dimerized Ge(100)-(2×1) with one terminal Ge-H bond per dimer atom, etch step (*Ge)2(*GeH)GeH + H2O(g) + H2O(g) → (*Ge)2(*GeH)Ge(OH) + H2(g) + H2O(g) (H2O replacing H, with a second H2O as the proton's relay), 1.28 nm² surface cell by r2SCAN+rVV10 -> length of the newly formed Ge–O bond in the product 1.80 Å
β-Si3N4(0001) with surface group densities of 6.0 nm⁻² for NH2 and 6.0 nm⁻² for NH, etch step (*N)2GeF2 + H2O(g) → (*N)GeF2(OH) + *NH (H2O breaking the Ge-N back bond; once the site has reacted with 1 HF; Ge in place of the reacting Si atom; the site also has a dative bond to *NH2), 1.50 nm² surface cell by r2SCAN+rVV10 -> length of the newly formed Ge–O bond in the product 1.79 Å, length of the newly formed N–H bond in the product 1.02 Å
amorphous Si2N2O with 1.7 NH2, 3.4 OH and 3.4 NH per nm², reaction O-H* + GeH4 → O-GeH3* + H2, 1.18 nm² cell by r2SCAN+rVV10 (remark: its edge-sharing tetrahedra may be unusually reactive; one patch of a glass that a learned potential made; the slab has a lower form) -> length of the new Ge-O bond in the product 1.79 Å
dried a-SiO2 with strained, exposed Si sites and 1.4 free OH/nm², reaction O-H* + Ge2H6 → O-GeH3* + GeH4, 1.45 nm² supercell by r2SCAN+rVV10 (remark: one patch of a glass that a learned potential made; the slab has a lower form) -> length of the new Ge-O bond in the product 1.78 Å
H-terminated Si0.5Ge0.5(100)-(2×1) with one H per dimer atom, etch step (*Si)2(*SiH)Ge(OH) + H2O(g) → (*Si)2Ge(OH)2 + *SiH2 (H2O breaking the Ge-Si dimer bond), at the Ge atom initially bonded to one O (1.81 Å) and three Si (2.40, 2.42, 2.46 Å), 2.46 Å bond cleaved, 1.22 nm² surface cell by r2SCAN+rVV10 (remark: one random arrangement of the alloy) -> length of the newly formed Ge–O bond in the product 1.80 Å, length of the newly formed Si–H bond in the product 1.48 Å